{"formula": "LiAs5O12", "sg": "P21/m", "xc": "PBEsol", "calculated density [g/cm^3]": 4.98}
{"formula": "orthorhombic Ti2VSi6", "sg": "C222", "xc": "PBE", "calculated density [g/cm^3]": 4.25, "decomposition energy (negative if stable) [meV/atom]": 13, "cohesive energy [eV/atom]": 5.34, "N(EF) [per eV per atom]": 0.34}
{"formula": "monoclinic Na4TlI3Br2", "sg": "C2/m", "xc": "r²SCAN+rVV10", "calculated density [g/cm^3]": 4.29, "decomposition energy (negative if stable) [meV/atom]": 45, "cohesive energy [eV/atom]": 2.83}
{"formula": "rhombohedral zinc telluride (ZnTe)", "sg": "R3c", "xc": "PBE", "calculated density [g/cm^3]": 4.46, "cohesive energy [eV/atom]": 2.06, "experiment": "ZnTe (ZnS type, F-43m): cohesive energy 109 kcal/mol (atomization enthalpy at 298 K, thermochemical cycle); ZnTe (cubic, F-43m): density 5.636 g/cm³ (single crystal, 298 K)"}
{"formula": "rhombohedral Zr3Ni2S2", "sg": "R-3m", "xc": "r2SCAN", "calculated density [g/cm^3]": 6.40, "decomposition energy (negative if stable) [meV/atom]": 235, "cohesive energy [eV/atom]": 5.63, "N(EF) [per eV per atom]": 0.93}
{"formula": "Cs2KYCl6", "sg": "Fm-3m", "xc": "r2SCAN", "calculated density [g/cm^3]": 2.88, "decomposition energy (negative if stable) [meV/atom]": 1, "cohesive energy [eV/atom]": 3.90}
{"formula": "orthorhombic lithium chromium oxide (LiCrO2)", "sg": "Cmc21", "xc": "r²SCAN+U", "calculated density [g/cm^3]": 4.27, "decomposition energy (negative if stable) [meV/atom]": 18}
{"formula": "tetragonal Cs2MnBr5", "sg": "P4/mmm", "xc": "r²SCAN+U", "calculated density [g/cm^3]": 3.84, "decomposition energy (negative if stable) [meV/atom]": 27}
{"formula": "orthorhombic yttrium oxybromide (YOBr)", "sg": "Pmmn", "xc": "r²SCAN+D3", "calculated density [g/cm^3]": 4.30, "decomposition energy (negative if stable) [meV/atom]": 80}
{"formula": "scheelite-type yttrium arsenate", "xc": "r2SCAN", "calculated density [g/cm^3]": 5.41, "cohesive energy [eV/atom]": 5.67, "experiment": "YAsO4 (chernovite, I41/amd): density 4.866 g/cm³ (single crystal, calculated from X-ray cell)"}
{"formula": "Tm2S3", "sg": "R-3c", "xc": "HSE06", "calculated density [g/cm^3]": 5.96, "decomposition energy (negative if stable) [meV/atom]": 19, "experiment": "Tm2S3 (Ho2S3 type, P21/m): density 6.27 g/cm³"}
{"formula": "tetragonal KSrRh4As4", "sg": "P4/mmm", "xc": "r2SCAN", "calculated density [g/cm^3]": 6.73, "decomposition energy (negative if stable) [meV/atom]": 8, "cohesive energy [eV/atom]": 4.38, "N(EF) [per eV per atom]": 0.54}